Simulation summary

formula	symmetry	system	functional	remark	result
slab model of the antipolar orthorhombic Pbca ZrO2 (010) surface (free-standing, 6 cation layers)	-	planes indexed using lattice constants 10.1, 5.3, 5.1 Å, after adsorption of 2 HF on each face of the 51 Å² cell	r²SCAN+rVV10	not checked against measurements	mean bond length in cation layer 1 (counted from the surface, mean of both faces) 2.112 Å; mean bond length in cation layer 2 (counted from the surface, mean of both faces) 2.148 Å; mean bond length in cation layer 3 (counted from the surface, mean of both faces) 2.150 Å
In-Zn-O in the amorphous phase (In:Zn at. ratio 1:5)	-	O atom (neighbours Zn at 1.90 Å (which has 3 O), Zn at 1.98 Å (4 O), Zn at 2.02 Å (4 O), In at 2.44 Å (6 O); 2.45 Å from the defect) at an O vacancy (charge +2; the missing O was bonded to 4 Zn; nearest metals Zn at 2.0 Å, Zn at 2.1 Å, Zn at 2.3 Å, Zn at 2.5 Å and Zn at 3.3 Å)	LAK on r²SCAN geometries	such values missed their lab check; a learned potential made the glass; includes a lasting rearrangement of the glass	quadrupole coupling C_Q of ¹⁷O -1.65 MHz; field-gradient asymmetry η 0.62
zinc-blende indium monophosphide	F-43m, cubic	beryllium replacing indium paired with silicon replacing indium, charge 0, Cs symmetry, local vibrational mode: the 11th highest of 12 found about its light atoms, in a phonon gap	r2SCAN	its lab check passed, but had no case like this; further local modes may be missing; the cell may be too small	harmonic wavenumber 206 cm-1; harmonic wavenumber (³⁰Si in place of ²⁸Si at the defect's Si) 204 cm-1
amorphous InGaZnO4 with 6.9 OH per nm²	-	intact adsorbed SiH2(NEt2)2, coverage 0.43 per nm²	r²SCAN on r²SCAN+rVV10 geometries	one small patch, and a learned potential made the glass; the surface is metastable, as it has a lower form; at best metastable, as a reacted form is lower; a bond of the surface opens	shift of the vacuum level by the adsorbate (relative to the adsorbate-free surface) -0.08 eV
β-Ga2O3 (C2/m) with Te on 4.17% of the Ga sites (1.6×10²¹ cm⁻³)	-	periodic array of neutral dopants, site beside 6 O, at the undoped r2SCAN lattice, site symmetry m, no spin-orbit coupling	TASK on r²SCAN geometries	not checked against measurements; another form is close in energy, and other methods may prefer it	calculated gap between the doped cell's filled and empty bands (at the sampled k-points) 0.727 eV
interstitial O near the HfSiO4/Si(001) interface	-	7.1 Å into the amorphous HfSiO4 from interface 2, the lower (001) face of Si against HfSiO4, bonded to 1 Hf + 1 O at charge 0, bonded to 1 Hf + 1 Si at charge -2	r2SCAN	one site in one model; one charge is only metastable; the same calculation in HSE06 missed its lab check	transition level above valence band of Si (0/-2) -1.80 eV
a Ga vacancy near the interface of Al2O3 on As-terminated In0.5Ga0.5As(001)	-	8.3 Å into the In0.5Ga0.5As from interface 1, the upper As-terminated (001) face of In0.5Ga0.5As against Al2O3, at a site bonded to 4 As	r2SCAN	one site in one model; not converged with the cell's size; a broken-symmetry spin state; the same calculation in HSE06 missed its lab check	effective correlation energy U (charge -2) 0.36 eV
outward diffusion of C at the Si-terminated C49-TiSi2(021) surface	-	axes a < c < b, 1.2 C atoms/nm², from its most stable site up to 2.37 Å deep to that on the surface	BEEF-vdW + harmonic transition-state theory on rescaled rev-vdW-DF2 geometries and vibrations	not checked against measurements; the real surface would probably be partly covered by its own adatoms	log10 of the rate constant in s⁻¹ (200 °C) 6.6; log10 of the rate constant in s⁻¹ (300 °C) 7.7; log10 of the rate constant in s⁻¹ (400 °C) 8.6
gas-phase dissociative ionization e⁻ + AlMe(NMe2)2 → AlMe(NMe2)⁺ + NMe2 + 2 e⁻	-	-	CCSD(T)//ωB97X-D3(BJ)	not checked against measurements	thermochemical threshold energy at 0 K 10.25 eV
dimerized Ge(100) slab (2×1 reconstruction, one terminal H per dimer atom)	-	band of the C-H stretch of CH3 bonded to N (the lower in wavenumber of 2 such; one mode per cell) at the reacting site after the step Ge-H* + Hf(NEtMe)4 → Ge-NEtMe* + HfH(NEtMe)3, 1.3 nm² per periodic cell	r²SCAN+rVV10	the product may have lower forms	harmonic wavenumber 2930 cm-1; anharmonic wavenumber (Morse estimate) 2791 cm-1; harmonic wavenumber with D in place of H 2113 cm-1
In-Ga-O in the amorphous phase (In:Ga at. ratio 2:1)	-	O atom (bonded to 3 In and 1 Ga; 3.19 Å from the defect) at an O vacancy (charge 0; the missing O was bonded to 2 In and 1 Ga; nearest metals In at 1.7 Å, Ga at 1.9 Å, In at 2.4 Å, In at 3.4 Å and In at 3.4 Å)	r2SCAN	such values missed their lab check; a learned potential made the glass; it may ionize in a larger cell	quadrupole coupling C_Q of ¹⁷O 4.38 MHz; field-gradient asymmetry η 0.62
diamond cubic elemental silicon	Fd-3m, cubic	zinc substitutional paired with a hydrogen interstitial defect, lowest formation energy configuration for each q	r2SCAN	-	lowest principal value of the elastic dipole (positive if it expands the crystal) (charge 0) 0.2 eV; middle principal value of the elastic dipole (positive if it expands the crystal) (charge 0) 8.3 eV; highest principal value of the elastic dipole (positive if it expands the crystal) (charge 0) 9.3 eV
Al4Ca	I4/mmm, tetragonal	nitrogen interstitial defect paired with an aluminum vacancy defect, vacancy on the 4e Al site, in a hole beside the vacant site	r2SCAN	-	relaxation volume (180-site supercell) -16.3 Å³; distance from the defect atom to the nearest Al atom 1.88 Å; distance from the N defect atom to the center of the vacant site 3.62 Å
N2H4 on N(CH3)2-precovered Mo(110) (2.7 N(CH3)2/nm²)	-	slab cell with a surface area of 1.12 nm²	rev-vdW-DF2	-	net Bader charge on the adsorbate -0.02 e; work function change on adsorption -0.59 eV; highest harmonic wavenumber of the adsorbate 3310 cm-1
Si0.5Ge0.5(100) with an Si-OH and an Ge-H end to every dimer, on alternate sides of the row	-	etch step (*GeH)(*Si)2Si(OH) + HBr(g) → (*GeH)(*Si)SiBr(OH) + *SiH (HBr breaking the Si-Si back bond), initial Si coordination: O at 1.66, Si at 2.35, Si at 2.37, Ge at 2.47 Å, lateral cell area 1.22 nm²	RPBE//r²SCAN+rVV10	not checked against measurements; one random arrangement of the alloy; other bonds change too	reaction energy (from the separated reactants to the product) 0.05 eV
α-cristobalite SiO2(101) surface with 4.9 single silanol groups per nm²	-	loss peak (mostly the O-H stretch of OH bonded to Si) in the infrared difference spectrum (after less before, reacting groups only, field normal to the surface, 20 cm-1 line width) of the step O-SiMe3* + MoO2Cl2 → O-MoO2Cl* + SiMe3Cl (earlier: SiMe3(NMe2) binds at O-H and loses NMe2 as HNMe2), 1.6 nm² per periodic cell	r²SCAN+rVV10	such values missed their lab check in r2SCAN+rVV10; the product may have lower forms	harmonic wavenumber 3783 cm-1
the reaction Si3H8* → SiH3SiH2SiH2* + H* on Si-terminated tetragonal MoSi2(112) precovered with 4.0 N(CH3)2 per nm²	-	1.24 nm² cell	harmonic transition-state theory on RPBE//rev-vdW-DF2	-	log10 of the backward rate constant in s⁻¹ (300 °C, per site at unit coverages) 1.6; log10 of the reaction probability per collision from the gas (300 °C, if the layer doesn't block it) -20.5
Bi at the coincidence interface of Cu(111) with Ta-terminated rock-salt TaN(111)	-	one solute atom per 0.72 nm², matched at 13:9 surface cells, rotated by 13.9°, TaN strained by -2.3% and -2.3%	RPBE	the same calculation in r2SCAN missed its lab check; an idealized interface, with no sites tried inside the TaN; the partner has distorted; the conductor would break within itself first	Rice-Wang change in the work of separation per solute atom (negative if embrittling) (solute on the TaN fracture surface) -3.06 eV
trinickel silicide	Pm-3m, cubic	tungsten replacing silicon	r2SCAN	-	Bader charge of W 0.89 e; magnetic moment of W 0 μB; relaxation volume 5.3 Å³; shortest W-Ni distance 2.48 Å
hydroxylated monoclinic HfO2(-111), with 2.3 terminal OH and 2.3 bridging OH per nm²	-	band of the symmetric C-H stretch of CH2 bonded to Al and C (one mode per cell) at the reacting site after the step O-H* + AlEt3 → O-AlEt2* + C2H6, 1.3 nm² cell	rev-vdW-DF2	not checked against measurements; the product may have lower forms	infrared intensity (per cell, field normal to the surface) 7.5 km/mol
hexagonal lanthanum sesquioxide	-	silicon replacing lanthanum paired with an oxygen self-interstitial, charge -1, at a 4-fold site of O, C1 but nearly Cs symmetry, atom: the defect's Si, with 4 O as neighbours	r2SCAN	the structure may be metastable in r2SCAN	on-site force constant (stiffest axis, with all other atoms held) 43.2 eV/Å²; on-site force constant (middle axis, with all other atoms held) 36.5 eV/Å²; on-site force constant (softest axis, with all other atoms held) 36.0 eV/Å²
the reactant complex of the gas-phase protolysis ScCl3 + CH3SH → Sc(CH3S)Cl2 + HCl	-	singlet	r²SCAN-D4//ωB97X-D3(BJ)	not checked against measurements	enthalpy at 298 K relative to the separated reactants -112.0 kJ/mol
elemental rhodium	Fm-3m, cubic	pair of substitutional copper (replacing rhodium) and interstitial carbon atoms, supercell with 108 lattice sites	RPBE on rescaled r²SCAN geometries	not checked against measurements; only an order of magnitude, with no vibrational entropy	log10 of the equilibrium pairing constant (the pairs' concentration over the product of the lone atoms', all per host atom, in dilute solution at 100 °C) 2.8; log10 of the equilibrium pairing constant (the pairs' concentration over the product of the lone atoms', all per host atom, in dilute solution at 400 °C) 2.1
C_O-F complex near the a-HfO2/a-In2O3 interface	-	in the amorphous In2O3, 2.3 Å away from interface 1	r2SCAN	one site in one model; shallow levels aren't counted; includes a wider rearrangement of the stack	stable charge across the gap of amorphous In2O3 5 e
interstitial Ni atom in Si-rich hydrogenated amorphous silicon nitride (a-SiN:H) containing 13 at.% H	-	q = -1, midgap Fermi level, mean over the most stable site in each supercell	DD-PBE0 on r²SCAN geometries	not checked against measurements; the glass is a bond-switching model; charge or spin leaves the guest in some cells	solution energy (against a free Ni atom) -1.95 eV
the reaction AlH(CH3)2* → Al(CH3)2* + H* on Al/Sc-terminated Al3Sc(111) precovered with 2.5 (MeCp) per nm²	-	2.03 nm² cell	RPBE//rev-vdW-DF2	the surface itself rearranges; the layer rearranges into a higher form than its reference, and a lower one may exist; may include a further rebuilding of the surface; the clean surface was searched harder than the layer; the clean surface's cell may differ in width	energy of the transition state less that on the clean surface, both relative to the gas 1.06 eV
[Ta(C6H10NO4)(OH)2(H2O)]⁰(aq)	-	distorted pentagonal bipyramidal, singlet, ligand bound by 2 alcohol O, 1 amine N and 1 carboxyl O; ligand, in any protonation state: bicinate	ωB97M-V/SMD//B3LYP-D4 with no outer waters	-	HOMO energy -10.057 eV; LUMO energy (may be a diffuse state) 0.761 eV; continuum solvation energy -125.3 kJ/mol; dipole moment 6.14 D
rocksalt-structured Al0.67Sc0.33N with 8.33% of its cation sites taken by Ca and 8.33% by Hf	-	zero stress, one Al24Sc16Hf4Ca4N48 special quasirandom structure (SQS)	LDA	the same calculation in r2SCAN+rVV10 missed its lab check	energy relative to the wurtzite phase -37.1 meV per formula unit
zinc-blende ZnS	F-43m	interstitial H next to interstitial H, charge 0, D2d symmetry, local vibrational mode: the 3rd highest of 4, mainly a rattling of the whole H2 molecule	PBEsol at r²SCAN's lattice	-	harmonic wavenumber (64-site cell, one k-point) 637 cm-1
4H-carborundum	P63mc, hexagonal	boron replacing silicon paired with magnesium replacing silicon, 4H structure, defect charge +1, electron spin 1, pair of quasicubic Si lattice sites, roughly C1 symmetry	HSE06	-	net spin on all the B atoms 0.00 electrons; net spin on all the C atoms 1.84 electrons; net spin on all the Mg atoms 0.09 electrons; net spin on all the Si atoms 0.07 electrons
amorphous In-Ga-Zn oxide (In:Ga:Zn = 1:2:1)	-	In atom (bonded to 5 O; 3.24 Å from the defect) at interstitial H (charge -1; as H on metal; nearest metals In at 1.7 Å, Ga at 2.5 Å, Ga at 3.1 Å, Ga at 3.1 Å and In at 3.2 Å)	r2SCAN	such values missed their lab check, which had only other elements; a learned potential made the glass; usually not the lowest form at this charge	quadrupole coupling C_Q of ¹¹⁵In -155 MHz; field-gradient asymmetry η 0.60
β-trisilicon tetranitride	P63/m, hexagonal	rhodium interstitial defect, charge -2, spin 1/2, about C3h symmetry, nucleus: Si with 4 N at 1.77 to 1.85 Å and 1 Rh at 2.47 Å, 2.47 Å from the atom with the most spin, mean of 3 alike	DD-PBE0 on HSE06 geometries	this charge is never the stable one	net spin on the atom (in its Voronoi cell) 0.062 electrons